Task: estimate the HSE result for La2CuInS5 [Pnma].
Answer: calculated band gap 1.93 eV

Task: estimate the isotropic Eliashberg theory in r2SCAN result for CaNi4In6 [I-42m].
Answer: superconducting temperature by isotropic Eliashberg theory 0.0 K

In the lab, SrCrO4 (P21/c) shows a density of 3.895 g/cm³ (monoclinic, 288 K).
Task: estimate the r²SCAN result for monazite-type SrCrO4.
Answer: density 3.93 g/cm³, energy above competing phases -166 meV/atom and cohesive energy 5.31 eV/atom

Q: What does r²SCAN give for the (010) Mg3CdO4 surface [Pmn2_1]?
A: The surface energy is 1.23 J/m².

Task: estimate the Boltzmann equation in r2SCAN+rVV10 result for HgCd4S5 [R3m].
Answer: share of the lattice thermal conductivity that is tunnelling between modes at 300 K by the Boltzmann equation in r2SCAN 7.32 %, ratio of the best direction's lattice thermal conductivity to the worst's at 300 K by the Boltzmann equation in r2SCAN 3.14, lattice thermal conductivity in its worst direction at 300 K by the Boltzmann equation in r2SCAN 0.73 W/(m K), mean width of the phonons, as a share of their frequency, at 300 K by the Boltzmann equation in r2SCAN 4.23 % and mean lattice thermal conductivity in r2SCAN with dispersion forces at 300 K 1.78 W/(m K)

Q: What does r²SCAN give for Hg2Ir2O7 [Fd-3m]?
A: The shear modulus is 84 GPa and the Young's modulus is 220 GPa.

Task: estimate the HSE06 with spin-orbit coupling where it matters, at 300 K result for Cd2ZnO3 [Imm2].
Answer: density-of-states mass of the holes in HSE06 2.25 mₑ

Q: What does r2SCANh give for Ba2Nb2O7 [Cmcm]?
A: The calculated band gap is 3.78 eV.

Task: estimate the r²SCAN result for CdZnSi2P4 [I-42m].
Answer: density 3.72 g/cm³, energy above competing phases 86 meV/atom and cohesive energy 3.44 eV/atom

Task: estimate the r²SCAN result for Y4Ni3Ge [Pmm2].
Answer: magnetic moment 0.00 μB per atom

Q: What does r2SCAN+rVV10 give for Si2Se3 [Pnma]?
A: The volume is 22.7 Å³ per atom.

Task: estimate the r²SCAN result for Ba3MgRe2O9 [P-3m1].
Answer: density 8.00 g/cm³, energy above competing phases 9 meV/atom and cohesive energy 5.78 eV/atom

Task: estimate the r²SCAN result for the (101) Sr2ZnSi2O7 surface [P-42_1m].
Answer: ionization energy 5.58 eV

Q: What does r²SCAN give for Zr2Cd3 [I4/mmm] (remark: the magnetic order is undecided)?
A: The largest atomic moment is 0.51 μB, the magnetisation is 0.16 T, the size of the spin polarisation at Fermi level is 20 % and the lead of parallel spins over the best other order is 1 meV per magnetic atom.

Q: What does r²SCAN give for AgZn2InSe4 [I-42m]?
A: The volume is 25.2 Å³ per atom.

Task: estimate the phonons alone in r2SCAN, at 300 K result for rocksalt YAs.
Answer: mean free path of electrons at 300 K in r2SCAN, with any correction for spin-orbit coupling 27.7 nm and phonon-limited resistivity at 300 K 38.22 μΩ cm